Calculated properties

MnPuCl6 in C2/m by r²SCAN+U+rVV10 → mean atomic volume 26.4 A^3/atom
HoPdTl in P-62m, no. 189 by r²SCAN → average volume of holmium atoms by Bader partitioning 16.8 Å³, average volume of palladium atoms by Bader partitioning 23.1 Å³, average volume of thallium atoms by Bader partitioning 25.3 Å³
La(OH)Se in P21/m by r²SCAN → hole effective mass along the a axis 0.53 m_e, hole mass along the b-axis 1.0 m_e, mh* (⊥ ab plane) 30 m_e
Tl₂CrO₄ (thallium(I) chromate) in Pnma, no. 62 by r²SCAN → stiffness coefficient c44 3.9 GPa, stiffness coefficient c55 11.6 GPa, stiffness coefficient c66 9.9 GPa
Tl₂GaCrF₆ in Pmmn, no. 59 by r²SCAN+U → VBM offset between the two spin channels 0.04 eV, energy separation between the spin-up and spin-down conduction band minima 0.24 eV
SrSc2Pt9 in R-3m by r²SCAN → ε2^inter(3 eV) 15, ε2^inter(5 eV) 5.4
LaPdGa₅ in P4/mmm, no. 123 by r²SCAN → N_5d(EF) of La in states/(eV·La atom) 0.44, N_4f(EF) of La in states/(eV·La atom) 0.18, N_4d(EF) of Pd in states/(eV·Pd atom) 0.20, N_4s(EF) of Ga in states/(eV·Ga atom) 0.079, N_4p(EF) of Ga in states/(eV·Ga atom) 0.31
Tl₃Rh₃NpS₈ in R-3m, no. 166 by r²SCAN → unsigned on-site spin magnetic moment (Np, w/ SOC) 2.69 μB, net spin magnetic moment including spin–orbit interaction 2.83 μB per formula unit
HfZrZn₃ in Cmcm, no. 63 by r²SCAN → real dielectric function ε1(633 nm) 0.06, optical dielectric constant (imaginary part, 633 nm) 13
SrLaAuSi₃ in Fmmm, no. 69 by r²SCAN → size of the La NMR quadrupolar coupling CQ 15.0 MHz, highest pure quadrupole resonance frequency of lanthanum 3.10 MHz
Cs2SrU2O7 in I4/mmm by r²SCAN+U → hull distance 0.0 meV atom⁻¹, crystal density 6.91 g/cc
Zr4RhZn3 in P4/mmm by r²SCAN → N_4d(EF) of Zr in states/(eV·Zr atom) 0.64, N_4d(EF) of Rh in states/(eV·Rh atom) 0.51, N_3d(EF) of Zn in states/(eV·Zn atom) 0.009
Sr₂Ir₄GaSi₃ in P-4m2, no. 115 by r²SCAN → G 61.9 GPa, Young's modulus 163 GPa, Poisson's ratio 0.32, crystal density 10.2 g/cc, hydrostatic bulk modulus 148 GPa, universal anisotropy factor AU 0.12
MnOCl (manganese(III) oxychloride) in P2₁/m, no. 11 by r²SCAN+U+rVV10 → Mn 3d electron count per atom (filled states) 5.0, VBM-referenced center of mass of the occupied Mn 3d partial DOS -3.66 eV, O 2p electron count per atom (filled states) 5.0, VBM-referenced center of mass of the occupied O 2p partial DOS -3.74 eV, Cl 3p electron count per atom (filled states) 5.5, VBM-referenced center of mass of the occupied Cl 3p partial DOS -2.21 eV
Sr₂PdAu₃Sb₄ in P-4m2, no. 115 by r²SCAN+rVV10 → density of states at the Fermi energy including spin-orbit interaction 0.30 per eV per atom
YNi₃P₂ in C2/m, no. 12 by r²SCAN → ε2^inter(3 eV) 11, ε2^inter(5 eV) 8.1